compound, system, theory, remark, total electron-impact ionization cross section at 500 eV [Å²], total electron-impact ionization cross section at 1000 eV [Å²]
gaseous MoF6, name: molybdenum hexafluoride, binary-encounter-Bethe (BEB) theory on G0W0 levels//ωB97X-D3(BJ), not checked against measurements, 6.76, 4.34